Computed values

compound, system, method, remark, transition level above valence band of In0.5Ga0.5As (0/-1) [eV]
near-interface In vacancy at Al₂O₃ on cation-terminated In₀.₅Ga₀.₅As(001), "3.3 Å into the In0.5Ga0.5As from interface 2, the lower cation-terminated (001) face of In0.5Ga0.5As against Al2O3, at a site bonded to 4 As", HISS, one site in one model; a metastable level in HSE06; includes a wider rearrangement of the stack; the defect moves or rebonds away from this site; the same calculation in HSE06 missed its lab check, 0.02